DFT results

coesite (SiO2) in C2/c
functional: r²SCAN
elastic stiffness C11: 161 GPa
elastic stiffness C12: 61.2 GPa
elastic stiffness C13: 81.6 GPa
elastic stiffness C22: 224 GPa
elastic stiffness C23: 43.4 GPa
elastic stiffness C33: 226 GPa